Calculated properties

r2SCAN+rVV10 predicts that CsIBr4 (C2/c) has an I–Br nearest-neighbor distance of 2.69 Å and a Cs–Br nearest-neighbor distance of 3.65 Å.

r2SCAN+rVV10 gives C12H8CoN8 (P-1) a C–H nearest-neighbor distance of 1.08 Å, a closest N–N contact distance of 1.15 Å, a C–N nearest-neighbor distance of 1.32 Å, a closest C–C contact distance of 1.36 Å and a Co–N nearest-neighbor distance of 2.08 Å.

r2SCAN+U predicts that CoTa3(PO4)6 (P1, no. 1) has a P–O nearest-neighbor distance of 1.48 Å, a Co–O nearest-neighbor distance of 1.93 Å and a Ta–O nearest-neighbor distance of 1.94 Å.

r2SCAN+U predicts that Ag2Ni2RhO6 (C2/m, no. 12) has a Ni–O nearest-neighbor distance of 1.92 Å, a Rh–O nearest-neighbor distance of 1.97 Å and an Ag–O nearest-neighbor distance of 2.06 Å.

r2SCAN+rVV10 gives Na3Tl3MgI8 (R-3m, no. 166) a Mg–I nearest-neighbor distance of 2.98 Å, a Na–I nearest-neighbor distance of 3.18 Å and a Tl–I nearest-neighbor distance of 3.46 Å.

r2SCAN predicts that ScCoNi2Ga4 (R-3m, no. 166) has a Ni–Ga nearest-neighbor distance of 2.43 Å, a Co–Ga nearest-neighbor distance of 2.47 Å and a Sc–Ga nearest-neighbor distance of 2.81 Å.

r2SCAN predicts that Sc8P3Se4 (C2/m) has a Sc–P nearest-neighbor distance of 2.57 Å and a Sc–Se nearest-neighbor distance of 2.67 Å.

r2SCAN gives Ba14Ir3Au6 (P3m1, no. 156) a Ba–Ir nearest-neighbor distance of 2.84 Å and a Ba–Au nearest-neighbor distance of 3.20 Å.

r2SCAN gives Ce2PrPm3N6 (C2/m) a Ce–N nearest-neighbor distance of 2.51 Å, a Pm–N nearest-neighbor distance of 2.51 Å and a Pr–N nearest-neighbor distance of 2.59 Å.

r2SCAN+rVV10 gives SrCa2YTe4 (P2/m, no. 10) a Ca–Te nearest-neighbor distance of 3.12 Å, an Y–Te nearest-neighbor distance of 3.14 Å and a Sr–Te nearest-neighbor distance of 3.23 Å.

r2SCAN+rVV10 gives RbHgSiTe3 (C2/m, no. 12) a closest Si–Si contact distance of 2.34 Å, a Si–Te nearest-neighbor distance of 2.48 Å, a Hg–Te nearest-neighbor distance of 2.72 Å and a Rb–Te nearest-neighbor distance of 3.62 Å.

r2SCAN predicts that Pd2AlSn4 (R-3m, no. 166) has a Pd–Al nearest-neighbor distance of 2.53 Å and a Pd–Sn nearest-neighbor distance of 2.76 Å.

r2SCAN gives TiRuIrGa (F-43m, no. 216) a Ru–Ga nearest-neighbor distance of 2.63 Å, a Ti–Ir nearest-neighbor distance of 2.63 Å and a Ti–Ru nearest-neighbor distance of 2.63 Å.

r2SCAN+rVV10 predicts that Na3Tm2ScTe6 (C2/m, no. 12) has a Sc–Te nearest-neighbor distance of 2.96 Å, a Tm–Te nearest-neighbor distance of 3.03 Å and a Na–Te nearest-neighbor distance of 3.17 Å.

r2SCAN gives V2P (P-62m, no. 189) a V–P nearest-neighbor distance of 2.29 Å.

r2SCAN gives USn3 (Pm-3m, no. 221) a U–Sn nearest-neighbor distance of 3.30 Å.

r2SCAN predicts that Y2MgSn (P4/mmm) has an Y–Mg nearest-neighbor distance of 3.30 Å and an Y–Sn nearest-neighbor distance of 3.30 Å.

r2SCAN predicts that Fr2RbZrOF5 (I4mm, no. 107) has a Zr–O nearest-neighbor distance of 1.86 Å, a Zr–F nearest-neighbor distance of 2.07 Å, a Rb–F nearest-neighbor distance of 2.71 Å and a Fr–F nearest-neighbor distance of 3.31 Å.

r2SCAN+rVV10 gives Y2Sb (P4/nmm, no. 129) an Y–Sb nearest-neighbor distance of 3.11 Å and a closest Y–Y contact distance of 3.16 Å.

r2SCAN predicts that Ba2Mg3In2 (C2/m) has a Mg–In nearest-neighbor distance of 3.00 Å and a Ba–In nearest-neighbor distance of 3.67 Å.

r2SCAN+U+rVV10 predicts that RbVBr5 (Imm2, no. 44) has a V–Br nearest-neighbor distance of 2.34 Å and a Rb–Br nearest-neighbor distance of 3.32 Å.

r2SCAN gives YZrMo4 (F-43m, no. 216) a closest Mo–Mo contact distance of 2.72 Å, an Y–Mo nearest-neighbor distance of 3.19 Å and a Zr–Mo nearest-neighbor distance of 3.19 Å.

r2SCAN+rVV10 predicts that KGdSiS4 (P21, no. 4) has a Si–S nearest-neighbor distance of 2.09 Å, a Gd–S nearest-neighbor distance of 2.79 Å and a K–S nearest-neighbor distance of 3.18 Å.

r2SCAN+rVV10 gives ordered PbTe0.8Se0.2 (I4/mmm, no. 139) a Pb–Se nearest-neighbor distance of 3.06 Å and a Pb–Te nearest-neighbor distance of 3.20 Å.